{"formula": "boron", "sg": "#12", "case": "without spin polarization", "xc": "r2SCAN meta-GGA", "mass density [g/cm³]": 2.46, "atomization energy per atom [eV per atom]": 6.10, "experimental value": "B (phase not stated): density = 2.34 g/cm³ (298 K), cohesive energy = 560 kJ/mol, or 5.8 eV per atom (standard enthalpy of atomisation)"}
{"formula": "rubidium tetrachloromanganate(II)", "sg": "#139", "xc": "r2SCAN+U+rVV10", "mass density [g/cm³]": 3.02, "energy relative to competing phases [meV/atom]": -3, "experimental value": "density = 2.96 g/cm³ (K2NiF4 type, pycnometry)"}